DFT results

1. Fe₅CoP₂ [No. 1]: r2SCAN density 7.36 g/cm³, cohesive energy 4.62 eV/atom, states at Fermi level 0.613 per eV per atom
2. Ba₂GeS₄ [No. 62]: r2SCAN+rVV10 density 4.20 g/cm³, energy above competing phases 15 meV/atom, cohesive energy 4.70 eV/atom; vs experiment: density = 4.15 g/cm³ (orthorhombic)